## (551) Ba$_2$RhH$_6$ surface (Fm-3m, No. 225)
DFT-r2SCAN results
WF: 2.09 eV

## (01-18) MnCu$_3$P$_2$ surface (R-3m, No. 166)
DFT-r2SCAN results
WF: 4.95 eV

## (110) Zr$_4$Ru$_7$Si$_2$Sb$_2$ surface (Cmm2, No. 35)
DFT-PBEsol results
WF: 3.78 eV

## (201) Nb$_6$PdAu surface (Pm-3, No. 200)
DFT-r2SCAN results
WF: 4.09 eV

## (001) AlZr$_2$SiTe$_2$ surface (P-4m2, No. 115)
DFT-r2SCAN results
WF: 4.90 eV

## Pr2NiSn6 (Cmmm), (151) surface, no spin
DFT-r2SCAN results
WF: 3.95 eV

## Fe2Rh3Zn (P-3m1), (10-12) surface
DFT-r2SCAN results
WF: 4.70 eV

## (100) tetragonal Pt$_3$Al surface (P4/mbm, No. 127)
DFT-r2SCAN results
WF: 5.05 eV

## (10-10) W$_2$Co$_3$Ge surface (P6$_3$/mmc, No. 194), nonmagnetic calculation
DFT-PBEsol results
WF: 4.85 eV

## Cu4In3Ga5 (P4/mbm), (101) surface
DFT-PBEsol results
WF: 4.19 eV

## (001) TaW$_2$Ge surface (P4/nmm, No. 129)
DFT-PBEsol results
WF: 4.41 eV

## (001) BaNiAs$_2$ surface (Cmcm, No. 63), nonmagnetic calculation
DFT-r2SCAN results
WF: 3.23 eV

## Ta2Ga3As (Amm2), (100) surface
DFT-r2SCAN results
WF: 4.16 eV

## (011) Lu$_2$SnO surface (Cmcm, No. 63)
DFT-r2SCAN results
WF: 3.61 eV

## Sc6GeS3 (P21/m), (100) surface
r2SCAN+rVV10 results
WF: 2.98 eV

## (01-12) Zr$_8$Ru$_2$N$_5$ surface (P-3m1, No. 164)
DFT-r2SCAN results
WF: 3.37 eV